With r²SCAN, we obtain for cubic vanadium nitride (VN) (space group Fm-3m) (under uniaxial tension along [111], all other stress components relaxed) (remark: in r2SCAN the structure is unstable, or nearly so, even before it's strained) a lateral strain in the [1-10] direction at 45% elongation of -8.8 %, a lateral strain in the [1-10] direction at 47.5% elongation of -9.2 %, a lateral strain in the [1-10] direction at 50% elongation of -9.4 %, a lateral strain in the [1-10] direction at 52.5% elongation of -9.6 %, a lateral strain in the [1-10] direction at 55% elongation of -9.8 % and a lateral strain in the [1-10] direction at 57.5% elongation of -10.0 %.
Calculations on an added Mo atom in a-TeO2 (charge state +3, E_F at midgap, averaged over the lowest-energy site of each cell) with PBEsol on r2SCAN geometries (remark: not checked against measurements; a learned potential made the glass) yield an E_sol (ref. bulk Mo) of -1.06 eV and a solution energy relative to a free Mo atom of -8.18 eV.
With r2SCAN on HSE06 geometries, we obtain for a Si(Hf)-Sc(Hf) pair in HZO (HfZrO4) (space group Pc) (polar orthorhombic phase, Hf and Zr in alternate (001) planes, charge 0, spin 1/2, about C1 symmetry, nucleus: O with 1 Si at 1.88 Å, 1 Hf at 2.10 Å and 1 Zr at 2.24 Å, 2.21 Å from the atom with the most spin) (remark: a lower, rearranged state exists; in a test radical the isotropic part was over 25% off the all-electron value) an a_iso(¹⁷O) of -64.2 MHz and a ¹⁷O dipolar hyperfine coupling T (A∥ = a_iso + 2T) of -44.3 MHz.
With HSE, we obtain for a Si(Ge)-Al(Ge) pair in α-quartz germanium dioxide (space group P3_121) (charge 0, spin 1/2, about C1 symmetry, nucleus: O with 1 Ge at 1.82 Å and 1 Al at 1.87 Å, with the most spin) (remark: HSE06, which gave the structure, may spread the hole too far) an integrated p spin density inside the atomic PAW sphere of 0.651 electrons.